Simulation summary

Mobile electrons in La4NiO8 (lanthanum nickel oxide) in Cmmm, #65 was studied in r2SCAN+U + spin-orbit coupling (remark: The undoped crystal's own electrons and holes change the coefficient by 10 μV/K or more up to 10¹⁹ per cm³ at 900 K, and the second set's often at heavier doping and lower temperature too. Those values hang on the gap, and on giving electrons and holes the same relaxation time. HSE06 gives these bands a gap of 2.18 eV), where its Seebeck coefficient α for a doping density of 1e+18/cm³ at 900 K equals -166 μV K⁻¹, its Seebeck coefficient α for a doping density of 1e+19/cm³ at 900 K equals -541 μV K⁻¹, its Seebeck coefficient α for a doping density of 1e+20/cm³ at 900 K equals -379 μV K⁻¹ and its Seebeck coefficient α for a doping density of 1e+21/cm³ at 900 K equals -179 μV K⁻¹.

SrGeV2O8 in C2/c (at 300 K) was studied in DFT (r2SCAN), where its lattice thermal conductivity κ_L in the a direction equals 2.4 W/(m K), its lattice thermal conductivity κ_l in the b direction equals 3.9 W/(m K) and its phonon thermal conductivity parallel to c equals 2.4 W/(m K).

Within DFT (r2SCAN), Al4CON2 in I-42m, #121 is found to have a volume of 10.8 Å³ per atom.

LiInP2O7 in P21, #4 was studied in DFT (r2SCAN), where its vibrational contribution to the free energy at 50 K equals 92 meV per atom, its vibrational contribution to the free energy at 100 K equals 91 meV per atom, its vibrational contribution to the free energy at 200 K equals 84 meV per atom, its vibrational contribution to the free energy at 298 K equals 70 meV per atom, its vibrational contribution to the free energy at 600 K equals -3 meV per atom and its vibrational contribution to the free energy at 1000 K equals -150 meV per atom.